| Formula | Symmetry | Case | Theory | Remark | Result |
|---|---|---|---|---|---|
| Sb$_{2}$SeS$_{2}$ | - | 2D form | LDA | doubtful: it includes the strain energy of another functional's geometry | mixing enthalpy ΔH$_{mix}$ with respect to Sb$_{2}$S$_{3}$ and Sb$_{2}$Se$_{3}$ in the same 2D structure 4.25 meV atom⁻¹ |
| AlN | R3m, #160 | neutral V$_{Al}$ defect (site 1 of 5), 70-atom host supercell, N-rich regime | r2SCAN | - | E$_{form}$ 6.34 eV |
| In$_{5}$As$_{2}$Sb$_{3}$(010) surface | Cm, #8 | 4.5 Å thick film | EV93 | - | E$_{vac}$ − E$_{CBM}$ 3.19 eV |
| Mg2GeO4 | Imma | Bi substituting for Ge, 12.5% Bi | AK13 | - | net spin magnetisation per cell 1 Bohr magnetons; highest spin moment of any atom 0.205 Bohr magnetons |
| ZrSeTe | Cm, #8 | - | r2SCAN+D3(BJ) | - | unit cell dimension a 14.73 Å; unit-cell edge length b 3.881 Å; c lattice constant 13.48 Å |
| Hf2TlC | P63/mmc | B substituting for C, 1 in 8 | HSE06 | - | DOS within ~0.4 eV of E$_{F}$ 0.228 states/eV per atom |
| antiperovskite PdCu$_{3}$N | - | As$_{N}$ defect, 1-in-7 replacement | PET-OMAD-S (machine-learned potential) | - | energy of substitution 1.03 eV |
| CsO$_{4}$Br(001) surface | I4$_{1}$/amd, #141 | 14.8 Å thick film | r2SCAN | - | IP 7.65 eV |
| triclinic BiNbO$_{4}$ | - | Gd$_{Nb}$ defect (site 2 of 2), 1-in-4 replacement | PBEsol+U | - | net spin magnetisation per cell 7 Bohr magnetons; highest spin moment of any atom 6.848 Bohr magnetons |
| HfPt2S6 | R-3 | sheet, 1 layer | r2SCAN+D3(BJ) | - | cleavage energy 0.35 J/m2 |
| ZrV$_{2}$Ga$_{4}$(101) surface | I4/mmm, #139 | 4.0 Å thick film | PBEsol | - | computed band-gap energy 0.00 eV |
| L21 MnCo$_{2}$Sn | - | Cu$_{Co}$ defect, 1-in-16 replacement | PET-OMat-S (machine-learned potential) | - | energy of substitution 0.54 eV |
| Ru3CuAl2 | P-3m1 | (10-10) surface, 10.9 Å film | HSE06 | doubtful: it includes the strain energy of another functional's geometry | specific surface energy 2.33 J/m2 |
| YAg$_{8}$Al$_{4}$ | C2/m, #12 | Pb$_{Ag}$ defect (12-fold site), 1-in-16 replacement | GAM | doubtful: it includes the strain energy of another functional's geometry | energy of substitution 1.25 eV |
| tetragonal SrTiO$_{3}$ | - | C$_{O}$ defect (4-fold site), 1-in-24 replacement | r2SCAN | - | energy of substitution 8.58 eV |
| MgSc$_{2}$MoO$_{6}$ | R3, #146 | neutral O$_{i}$ defect, relative to the pure elements, supercell of 40 atoms | r2SCAN+rVV10 | doubtful: it includes the strain energy of another functional's geometry | E$_{form}$ -1.47 eV |